Task: estimate the PBEsol result for Au4GeO4 [P42/n].
Answer: computed band gap 0.16 eV

Q: What does r²SCAN give for the (11-20) In₂GeSTe₂ surface [P3m1] (slab thickness = 6.2 Å)?
A: The computed band gap is 0.42 eV.